| Formula | Case | Functional | Remark | Result |
|---|---|---|---|---|
| bare Cu2O(111) | surface O atom (bonded to H and 3 Cu; 0.2 Å below the adsorbate-free surface's top heavy atom) beside intact adsorbed HCOOH, coverage 0.81 per nm² | r2SCAN ΔSCF on r2SCAN+rVV10 geometries | its lab check passed, but had no case like this; another termination may be more stable; the surface is metastable, as it has a lower form; partly dissociated, with a bond stretched by over 18%; includes a rearrangement of the slab | E$_{B}$(O 1s) (adsorbate-free surface E$_{vac}$ = 0, calibrated to one experimental line) 536.13 eV; O 1s binding energy shift relative to the substrate peak 0.39 eV; initial-state contribution to the O 1s core-level shift relative to the substrate peak -0.08 eV; O 1s final-state shift vs. the substrate line 0.47 eV |
| amorphous ternary oxide containing gallium and zinc in a mole ratio of 5 to 1 | O atom (neighbours Ga at 1.80 Å (which has 4 O), Ga at 1.82 Å (5 O), Zn at 2.09 Å (5 O); 3.04 Å from the defect) at an O vacancy (charge +2; the missing O was bonded to 3 Ga; nearest metals Ga at 2.6 Å, Ga at 2.7 Å, Ga at 2.8 Å, Ga at 3.0 Å and Ga at 3.4 Å), 1 eV broadening, energies calibrated against the measured ZnO peak | LAK with a full core hole on r2SCAN geometries | such values missed their lab check; a learned potential made the glass | onset energy of the oxygen K-edge NEXAFS spectrum at the 0.25 Mb level 532.22 eV; O K-edge XAS intensity-weighted average energy (IWAE, 528–548 eV) 539.03 eV; location of the 1st of 2 maxima in the O K-edge absorption cross-section 534.7 eV; position of the 2nd of 2 oxygen K-edge absorption peaks 540.4 eV |
| isolated Al adatom at the B-type step (triangular microfacet) on Ru(0001) | - | transition-state theory on r2SCAN+rVV10 with PBEsol's prefactor | this method missed its lab check on barriers; the program warned about an electronic state; the slab's magnetism may be an artefact; the prefactor is assumed, and may be tenfold off | exchange rate per path for step descent at 25 °C 350 s⁻¹; exchange rate per path for step descent at 100 °C 36000 s⁻¹; exchange rate per path for step descent at 250 °C 7.2e+06 s⁻¹; exchange rate per path for step descent at 400 °C 1.4e+08 s⁻¹ |
| an extra Ni atom in amorphous GeO2 | mean over cells' lowest sites | PBEsol on r2SCAN geometries | not checked against measurements; a learned potential made the glass | (2+/+) level relative to the valence band maximum 1.49 eV; (+/0) level relative to the valence band maximum 2.45 eV |